## monoclinic HfO2 [P21/c], F on O's site next to a vacancy of O, charge 0, spin 1/2, on the O site with 4 Hf at a mean 2.20 Å and the O site with 3 Hf at a mean 2.08 Å, about C1 symmetry, nucleus: Hf with 7 O at 2.04 to 2.27 Å, 3.57 Å from the atom with the most spin
HSE06 results
net spin on the atom (in its Voronoi cell): 0.007 electrons
net d spin on the atom (in its PAW sphere): 0.007 electrons

## 4H-SiC [P63mc], Cl on C's site next to interstitial H, 4H polytype, charge +1, spin 1/2, on the quasi-cubic site of C, about C1 symmetry, nucleus: C with 4 Si at 1.83 to 1.90 Å, 1.83 Å from the atom with the most spin
r2SCAN on HSE06 geometries results
net spin on the atom (in its Voronoi cell): 0.029 electrons

## alpha-quartz SiO2 [P3221, No. 154], Al-H pair (Al_Si–H_i), charge +1, spin 1/2, about C1 symmetry, nucleus: Si with 4 O at 1.59 to 1.67 Å, 1.67 Å from the atom with the most spin
HSE06 results
remark: HSE06, which gave the structure, may spread the hole too far
net spin on the atom (in its Voronoi cell): -0.012 electrons
net s spin on the atom (in its PAW sphere): -0.003 electrons
net p spin on the atom (in its PAW sphere): -0.008 electrons
net d spin on the atom (in its PAW sphere): -0.004 electrons

## diamond cubic Si, Au-C pair (Au_Si–C_Si), charge 0, spin 1/2, about Cs symmetry, nucleus: Si with 3 Si at 2.35 Å and 1 Au at 2.52 Å, with the most spin
r2SCAN on HSE06 geometries results
net spin on the atom (in its Voronoi cell): 0.267 electrons